{"formula": "rubidium manganese trichloride", "sg": "P4/mbm", "case": "up-up-down magnetic order", "xc": "HSE06", "calculated band gap Eg [eV]": 3.87}